Task: estimate the rev-vdW-DF2 result for the CH2CH2OH adsorbate on Co(0001) (remark: this method missed its lab check).
Answer: formation energy (gas-phase references: CH4, H2O, H2) 1.68 eV

Task: estimate the RPBE//rev-vdW-DF2 result for Mo/N-terminated β-Mo2N(001) with adsorbed MoNI2 (remark: the same calculation in rev-vdW-DF2 missed its lab check; some starts fell apart, so it may be short-lived).
Answer: formation energy referenced to solid Mo and gas-phase HI, NH3 and H2 -1.94 eV

Task: estimate the r2SCAN result for one added water molecule (whole or as two hydroxyls) in amorphous In-Ga oxide (In:Ga = 3:1) (mean over sites beside voids, Fermi level at the conduction band minimum, against water vapour) (remark: a learned potential made the glass; not checked against measurements, and a related check on crystals missed; without dispersion).
Answer: formation energy (charge 0, as two hydroxyls) -1.13 eV and formation energy (charge 0, as a whole molecule) -0.50 eV

Q: What does optB88-vdW//rev-vdW-DF2 give for HfCl adsorbed on the Hf/N termination of HfN(100) (remark: the same calculation in rev-vdW-DF2 missed its lab check)?
A: The reaction energy of formation from solid hafnium, gaseous HCl and gaseous H2 is -0.98 eV.

Task: estimate the optB88-vdW//rev-vdW-DF2 result for NH2NH adsorbed on Ru(0001) precovered with 2.5 acac per nm² (1.59 nm² cell, acac: acetylacetonate) (remark: the same calculation in rev-vdW-DF2 missed its lab check on clean surfaces).
Answer: formation energy referenced to gas-phase NH3 and H2 0.37 eV

Q: What does optB88-vdW//rev-vdW-DF2 give for CH3C(N)NC(CH2)CH2O adsorbed on Cu(111) (remark: the same calculation in rev-vdW-DF2 missed its lab check)?
A: The formation energy relative to CH4(g), H2O(g), NH3(g) and H2(g) is 6.69 eV.

Task: estimate the DD-PBE0 result for F at an interstitial site in amorphous In-Ga oxide (In:Ga = 1:2 at. ratio) (site of a twofold-coordinated fluoride anion at charge -1, F–Ga and F–In distances of 1.94 and 2.28 Å respectively, Fermi energy at the conduction band edge, with respect to ½F2) (remark: a learned potential made the glass; not checked against measurements; one site in one model; includes a lasting rearrangement of the glass).
Answer: E_f (q = -1) -4.13 eV

Q: What does HSE06 give for interstitial O in amorphous In-Zn oxide (In:Zn = 2:1) (at a site where it rests at charge 0 as a peroxide ion, with O bonded to In at 2.26 Å, In at 2.31 Å, In at 2.34 Å, and O bonded to In at 2.22 Å, In at 2.33 Å, Zn at 2.47 Å, Fermi level at the conduction band minimum, against ½O2) (remark: a learned potential made the glass; not checked against measurements, and a related check on crystals missed; a single hole may be bound too weakly; one site in one model)?
A: The E_f (q = -1) is 0.33 eV.